{"compound": "bismuth sulfide", "system": "freestanding sheet, two monolayers stacked with a 180° twist, sulfur above sulfur", "method": "PBE+D3(BJ)", "lattice constant a [Å]": 3.993, "⟨dNN⟩ [Å]": 2.775, "height difference Δz between the highest and lowest atoms [Å]": 16.78, "center-to-center interlayer distance [Å]": 10.13}